## trigonal MgZn2Se3 (P3m1, #156)
MACE-MPA-0 (machine-learned potential) results
bulk modulus: 53 GPa

## chalcopyrite LiInTe2
PBE results
bulk modulus: 24 GPa

## cubic CeSn3 (Pm-3m, #221)
r2SCAN results
bulk modulus: 68 GPa
experiment: bulk modulus = 54 GPa

## WZ AlAs
MACE-MPA-0 (machine-learned potential) results
bulk modulus: 86 GPa
experiment: AlAs (zincblende, F-43m): bulk modulus = 74 GPa

## B20 CoGe (P2_13, #198)
PBEsol results
bulk modulus: 185 GPa

## Ga2ScN3 (P63mc)
PBE results
bulk modulus: 154 GPa

## Hg2BeTe3 (P3m1)
MACE-MPA-0 (machine-learned potential) results
bulk modulus: 40 GPa

## trigonal ordered Hg0.5Zn0.5S (P3m1, #156)
MACE-MPA-0+D3(BJ) (machine-learned potential) results
bulk modulus: 67 GPa